According to SevenNet-l3i5 (machine-learned potential), Li4SeO5(001) in No. 15 (3.9 Å thin film) has a surface energy γ of 0.6 J/m^2.
At the r²SCAN level, Mg5BeS3Te3 in No. 8 shows an avg. distance from Mg to its 4 NNs of 2.625 Å.
According to GGA-PBEsol, CaNbO3 in Pnma has a cell volume per atom of 12 Å3/atom.
At the PBEsol+DMFT level, Ti3IrO(110) in No. 63 (5.7 Å thin film) shows a largest paramagnetic-state d-shell local moment at long times of 0.222 μ_B, a max. instantaneous d moment of 1.604 μ_B and a quasiparticle mass renormalisation of 1.260.
At the vdW-DF-cx level, Co2NiCu3(11-20) in No. 156 (6.2 Å thin film) shows a vacuum work function of 4.4 eV.
According to MACE-MPA-0 (machine-learned potential), BaAu6Ge in No. 166 has a bulk modulus B0 of 73 GPa.
According to GGA-PBEsol, Nb10C7 in No. 12 has a cell volume per atom of 13 Å3/atom.
At the HSE level, Sc6AlN7(100) in No. 12 (9.8 Å thin film) shows an E_vac − E_VBM of 4.1 eV.
At the r2SCAN+D3(BJ) level, In3GaAl2N6(100) in No. 5 (5.0 Å thin film) shows an E_vac − E_VBM of 5.2 eV.
According to HSE, Ge3Si6C(11-20) in No. 160 (5.6 Å thin film) has a calculated energy gap of 0.0 eV.
According to r2SCAN+SOC, TiTaIr2 in P4/mmm (remark: doubtful: it includes the strain energy of another functional's geometry) has a heat of formation of -0.8 eV/atom.
At the r2SCAN+rVV10 level, In3Al2NP4 in Cm shows an electron effective mass of 0.13 m₀.
At the r²SCAN level, the (010) surface of K2TlBr3 in Immm (16.3 Å film) shows an E_vac − E_VBM of 5.7 eV.
According to HSE, Y2TeSe(110) in No. 99 (14.5 Å thin film) (remark: doubtful: it includes the strain energy of another functional's geometry) has a surface energy γ of 0.4 J/m^2.
At the LDA level, a two-dimensional structure of Ge2O3 in No. 148 (1 monolayer) (remark: doubtful) shows an electron effective mass of 1.27 m₀.
At the GGA-PBEsol level, CaIrP in No. 198 shows a DOS within ~0.4 eV of EF of 0.252 states/eV per atom, a Voigt–Reuss–Hill shear modulus of 25.96 GPa, a Hill Young's modulus EH of 72.27 GPa, an elastic modulus C11 of 128.8 GPa, an elastic modulus C12 of 102.7 GPa and an elastic modulus C44 of 40.99 GPa.
According to PET-OMat-S (machine-learned potential), HfZrCN in No. 156 has a heat of formation of -1.4 eV/atom.
According to HISS, a two-dimensional structure of SrPb2O2Cl2 in No. 12 (thickness of 3 layers) has an electron affinity (EA) of 3.0 eV.
At the r2SCAN+rVV10 level, WCrB(100) in No. 62 (8.8 Å thin film) shows a calculated energy gap of 0.0 eV.
According to HSE, Cd5HgSe6 in No. 8 has a calculated largest gap near EF of 1.191 eV and a calculated highest occupied to lowest unoccupied eigenvalue gap of 1.191 eV.
At the GGA-PBEsol level, MgZn4S3Te2 in No. 160 shows a Voigt–Reuss–Hill shear modulus of 21.36 GPa, a Hill Young's modulus EH of 57.06 GPa, an elastic modulus C11 of 92.35 GPa, an elastic modulus C12 of 40.65 GPa and an elastic modulus C13 of 34.66 GPa.
At the PET-OMat-S (machine-learned potential) level, Sc3Hf2ZrIr6 in No. 65 shows a heat of formation of -1.0 eV/atom.
According to r²SCAN, a neutral O interstitial in Sr2Cu in C2/m (36-atom cell, Cu-rich) has a formation energy E_f of -5.3 eV.
At the r2SCAN+D3(BJ) level, HgTlF6 in No. 2 (remark: doubtful: it includes the strain energy of another functional's geometry) shows a heat of formation of -1.6 eV/atom.